DFT results

Task: estimate the r²SCAN result for bcc metallic silver (remark: doubtful: it includes the strain energy of another functional's geometry).
Answer: E − E_fcc 25.71 meV/atom

Q: What does PBE+SOC give for hexagonal close-packed platinum (remark: doubtful: it includes the strain energy of another functional's geometry)?
A: The E − E_fcc is 47.53 meV/atom.